{"compound": "orthorhombic Hf3 O8 Si1", "space_group": "Immm, #71", "method": "LAK", "remark": "doubtful: it includes the strain energy of another functional's geometry", "SiO2–HfO2 mixing energy (P42/mnm endmembers as reference) [meV per atom]": 119.4}